Calculated properties

alpha-cristobalite silica in P41212, no. 92
functional: r²SCAN
remark: doubtful: it includes the strain energy of another functional's geometry
structural energy difference relative to the P3221 form: 8.81 meV/atom

selenium (Se) in R-3, no. 148
functional: PET-MAD-S 1.6 (machine-learned potential)
remark: doubtful: it includes the strain energy of another functional's geometry
structural energy difference relative to the P3221 form: 17.10 meV/atom